Computed values

Ge₂Bi₂STe₄ (space group Cm)
functional: r²SCAN
remark: doubtful: the result may have an error that comes from the set-up or the analysis
mean distance from the Bi site to its first shell of neighbours: 3.101 Å